Simulation summary

We ran r2SCAN on HoSeF in Pnma, #62 (at 300 K) and found that its lattice thermal conductivity within one 100 nm grain (a) is 2.1 W/(m K), its lattice thermal conductivity within one 100 nm grain (b) is 5.0 W/(m K) and its lattice thermal conductivity within one 100 nm grain (c) is 2.4 W/(m K).

We ran r2SCAN on WNbSr2N5 in Cmc21, #36 (at 600 K) and found that its lattice thermal conductivity within one 100 nm grain (a) is 3.8 W/(m K), its lattice thermal conductivity within one 100 nm grain (b) is 1.1 W/(m K) and its lattice thermal conductivity within one 100 nm grain (c) is 1.2 W/(m K).

When Ga2MnTe3S in P1, #1 (at 600 K) is calculated with r2SCAN+rVV10, the lattice thermal conductivity within one 100 nm grain (a) is 1.4 W/(m K), the lattice thermal conductivity within one 100 nm grain (b) is 1.4 W/(m K) and the lattice thermal conductivity within one 100 nm grain (c) is 1.7 W/(m K).

We ran r2SCAN+U on InNiTeO6 in P42nm, #102 (at 300 K) and found that its lattice thermal conductivity within one 100 nm grain (a) is 6.5 W/(m K), its lattice thermal conductivity within one 100 nm grain (b) is 6.5 W/(m K) and its lattice thermal conductivity within one 100 nm grain (c) is 5.7 W/(m K).

When Mg2AlTaN4 in Pmn21 (at 300 K) is calculated with r2SCAN, the lattice thermal conductivity within one 100 nm grain (a) is 16 W/(m K), the lattice thermal conductivity within one 100 nm grain (b) is 11 W/(m K) and the lattice thermal conductivity within one 100 nm grain (c) is 17 W/(m K).

When La2CaTe4 in P2/m, #10 (at 300 K) is calculated with r2SCAN+rVV10, the lattice thermal conductivity within one 100 nm grain (a) is 1.3 W/(m K), the lattice thermal conductivity within one 100 nm grain (b) is 2.1 W/(m K) and the lattice thermal conductivity within one 100 nm grain (c) is 1.6 W/(m K).

We ran r2SCAN+rVV10 on Bi2CaBa2 in Cmc21, #36 (at 300 K) and found that its lattice thermal conductivity within one 100 nm grain (a) is 0.97 W/(m K), its lattice thermal conductivity within one 100 nm grain (b) is 0.59 W/(m K) and its lattice thermal conductivity within one 100 nm grain (c) is 0.76 W/(m K).

When In2BaSe4 in I422, #97 (at 300 K) is calculated with r2SCAN+rVV10, the lattice thermal conductivity within one 100 nm grain (a) is 0.88 W/(m K), the lattice thermal conductivity within one 100 nm grain (b) is 0.88 W/(m K) and the lattice thermal conductivity within one 100 nm grain (c) is 2.6 W/(m K).